Computed values

Task: estimate the DFT-PBE result for the (100) facet of orthorhombic CuTi (Pnma, #62) (5.2 Å thick).
Answer: surface energy 1.76 J/m²

Q: What does WC give for a neutral Al self-interstitial in monoclinic Al2GaIn2P5 (Cm, #8) (30-site supercell) (remark: doubtful)?
A: The net spin moment of the cell is 0.002 μB and the largest spin moment on one atom is 0.000 μB.